splitting of surface-bound TiBr4 into adsorbed TiBr3 and one bromine adatom on the silicon-terminated (111) face of C54-structure TiSi2 precovered with 8.8 extra silicon atoms per square nanometer, periodic surface cell of 1.36 square nanometres by harmonic transition-state theory on r2SCAN+rVV10//rev-vdW-DF2 (remark: the same calculation in rev-vdW-DF2 missed its lab check on clean surfaces' barriers; may be too fast, as any rise to the separated fragments isn't counted) → log10 of the forward rate constant in s⁻¹ at 200 °C 9.5, log10 of the forward rate constant in s⁻¹ at 300 °C 10.0, log10 of the forward rate constant in s⁻¹ at 400 °C 10.4, log10 of the reaction probability per gas-surface collision at 300 °C -1.1
the aqueous cleavage of the Si-Ge bond of Si(GeH3)(OH)2-GeH3 (a cluster model of SiGe) by HF2⁻ with NH4⁺, 3 further explicit waters, etchant at 1 mol/L, its parts already together, associative path by r2SCAN-D4/SMD//B3LYP-D4 (remark: this method missed its lab check; ωB97M-V's barriers for Ge and SiGe are far above those from measured etch rates) → Gibbs energy of activation at 25 °C taken as the largest increase from the reactants or any preceding minimum 40.1 kJ mol⁻¹, common logarithm of the transition-state theory (TST) rate per bond per second with 1 molar pre-associated etchant at 25 °C 5.8